{"formula": "PtPdGeSi", "sg": "Pm", "case": "-3% uniaxial strain along [100]", "xc": "PBEsol", "V/N [Å3/atom]": 15.2}
{"formula": "Ge7Si", "sg": "P-43m, #215", "case": "biaxial ε_∥ = -2%, (110) plane", "xc": "Tersoff (force field)", "remark": "without LO-TO splitting", "highest optical phonon frequency at Γ [cm^-1]": 435}
{"formula": "Na2FeSe2O8", "sg": "C2/c", "xc": "PBE+U", "formation enthalpy [eV per atom]": -1.56}
{"formula": "Mo3N4Nb", "sg": "P-6m2, #187", "case": "P-6m2 ordering, 12% unlike pairs", "xc": "PBEsol", "remark": "doubtful: it includes the strain energy of another functional's geometry", "formation enthalpy [eV per atom]": -0.79}
{"formula": "LuS4V", "sg": "I41/amd, #141", "case": "-3% [110] uniaxial strain", "xc": "PBEsol", "V/N [Å3/atom]": 22.3}
{"formula": "AlInNa2", "sg": "F-43m, #216", "xc": "PBEsol", "bulk elastic modulus [GPa]": 30}
{"formula": "AlBN2", "sg": "P-6m2, #187", "xc": "B3PW91", "theoretical direct band gap [eV]": 3.913}
{"formula": "AlInO3", "sg": "R3c, #161", "case": "biaxial ε_∥ = +1.5%, (11-20) plane", "xc": "HSE06", "theoretical direct band gap [eV]": 4.024}
{"formula": "ZrPtSb2Cl2", "sg": "P2/m", "case": "on the lattice of ZrPtAs2Cl2", "xc": "optB88-vdW", "remark": "doubtful", "N(E) within ~0.2 eV of E_F [states/eV per atom]": 0.271}
{"formula": "H8SbTa", "sg": "Pmmm, #47", "xc": "PBE+D3(BJ)", "formation enthalpy [eV per atom]": 0.32}
{"formula": "AgAu2Ni", "sg": "F-43m, #216", "case": "at the lattice parameters of Cu2NiAg", "xc": "PET-OMat-S (machine-learned potential)", "remark": "without LO-TO splitting", "highest optical phonon frequency at Γ [cm^-1]": 261}
{"formula": "LiNaSe2", "sg": "P-3m1, #164", "xc": "PBEsol", "maximum phonon frequency at Γ (simulation cell) [cm^-1]": 260.0, "energy relative to the P63/mmc ordering [meV per atom]": -3.830}